Calculated properties

At the HSE06-D3(BJ) on r²SCAN+rVV10 geometries level, BP atop Se-W-S (bottom to top) WSSe, AbA Ba stacking (sites lettered from the bottom, anions in capitals, strained to a common lattice) (remark: not checked against measurements) shows a ΔV (top vacuum − bottom vacuum) of -701.9 mV. At the r²SCAN+rVV10//rev-vdW-DF2 level, MoO2Br2 adsorbed on the silicon-terminated (112) face of tetragonal MoSi2 already carrying 16.9 silicon adatoms per square nanometer (1.24 nm² cell) (remark: the same calculation in rev-vdW-DF2 missed its lab check on clean surfaces; the surface itself rearranges; the layer rearranges into a lower form than its reference; the layer has a lower arrangement that the search missed) shows a chemisorption or physisorption energy (negative if bound) of -3.00 eV.